formula  space group  functional  optical absorption edge at 1 μm⁻¹ (direct transitions only) [eV]  calculated E_onset − Eg [eV]  optical absorption edge at 10 μm⁻¹ (direct transitions only) [eV]  optical absorption coefficient for vertical transitions at a wavelength of 589 nm [per μm]  η_max of an ideal 0.5 μm thick solar cell (direct transitions only) [%]
C2H12FN6O3P  Cm  r2SCAN+rVV10 shifted to the HSE06 gap  6.87  0.37  7.15  0.00  0.0
Rb2AgSrCl5  Cmc21  r2SCAN+rVV10 shifted to the HSE06 gap  4.69  0.09  6.84  0.00  0.0
CsLi2(NH2)3  Cmcm  r2SCAN+rVV10 shifted to the HSE06 gap  3.72  0.03  5.79  0.00  0.5
C10H8N2O2  C2/c  r2SCAN+rVV10 shifted to the HSE06 gap  3.70  0.01  3.77  0.00  0.5